Calculations on Li2VNbO6 (space group #148) with CHGNet 0.3.0 (machine-learned potential) yield a bulk modulus of 138 GPa.
Calculations on TiV2NbO8 (space group #6) (+2% biaxial strain in the (010) plane) with r²SCAN yield a density of states within about 0.4 eV of the Fermi level of 0.237 states/eV per atom, a spin polarisation near the Fermi level of 98.19 % and a largest spin moment on one atom of 1.439 μB.
Calculations on CrTiHfN3 (space group #156) with LDA yield a density of states within about 0.2 eV of the Fermi level of 0.418 states/eV per atom, a spin polarisation near the Fermi level of 9.40 % and a largest spin moment on one atom of 2.077 μB.
With PET-OMAD-S (machine-learned potential), we obtain for AuC6 (space group P6/mmm) (at 9 GPa) a volume of 10 Å³ per atom.